[r²SCAN+rVV10] InSnTe (space group No. 166): vacuum level difference across the freestanding monolayer = 0.00 eV
[r²SCAN+D4] silicon monotelluride (SiTe) (space group No. 62): vacuum level difference across the freestanding monolayer = 0.00 eV
[r²SCAN+D4] beta-As2Te3 (space group R-3m): vacuum level difference across the freestanding monolayer = 0.00 eV
[vdW-DF-cx] tetradymite-type Bi2Te2Se (space group R-3m): vacuum level difference across the freestanding monolayer = 0.00 eV
[r²SCAN+rVV10] BiSbTeSe2 (space group No. 160): vacuum level difference across the freestanding monolayer = 0.64 eV
[r²SCAN+rVV10] InSbSe (space group Pm): vacuum level difference across the freestanding monolayer = 0.51 eV
[r²SCAN+D4] 1T-zirconium(IV) selenide (space group No. 164): vacuum level difference across the freestanding monolayer = 0.00 eV
[vdW-DF3-opt2] γ-gallium monoselenide: vacuum level difference across the freestanding monolayer = 0.00 eV